First-principles data

r2SCAN+rVV10 predicts that a (-112)-oriented (C3AsN3BrF7)(C3AsN3F8)3 surface in P1, #1 has a surface energy of 0.12 J m⁻². DFT-HSE06 predicts that CaBePH in P3m1, #156 has a volume of 13.5 A^3/atom. DFT-r2SCAN gives Ta2MoC3 in C2/m a formation enthalpy of -0.41 eV per atom. DFT-PBEsol gives a (321)-oriented Cr3Si-type Mo3Al surface a surface energy of 3.31 J m⁻². DFT-r2SCAN gives ZrVSi in P4/nmm, #129 a formation enthalpy of -0.81 eV per atom. DFT-r2SCAN gives a (331)-oriented Ca4MgNi surface in F-43m, #216 (spin-paired calculation) a surface energy of 0.64 J m⁻². DFT-r2SCAN predicts that β-beryllia has a magnetization M of 0.00 μB per atom. DFT-r2SCAN predicts that Sr3Pd15Bi2 in P4/mmm, #123 has a crystal density of 10.48 g/cm^3, a decomposition energy (negative if stable) of 103 meV per atom, a crystal binding energy relative to isolated atoms of 3.89 eV per atom and a total DOS at the Fermi energy of 0.46 per eV per atom. r2SCAN+rVV10 gives SiTe2 in Fdd2 a shear modulus μ of 11 GPa and a Young's modulus of 28 GPa. r2SCAN, with a core hole gives Ca3SnTe4 in Pm-3m, #221 (element: Ca) an average Ca 2p3/2 core-electron binding energy (CEBE) in the core-hole approach of 346.63 eV and a span of 2p3/2 XPS binding energies over all calcium sites of 0.00 eV. r2SCANh predicts that AgZn23O24 in C2/m, #12 (remark: the magnetic order is undecided) has a magnetization M of 0.02 μB per atom. In the lab, Pr5Si4 (P41212) shows a density of 5.829 g/cm³ (X-ray). DFT-r2SCAN gives Pr5Si4 in P6/mmm, #191 a crystal density of 5.77 g/cm^3, a decomposition energy (negative if stable) of 27 meV per atom and a total DOS at the Fermi energy of 0.70 per eV per atom.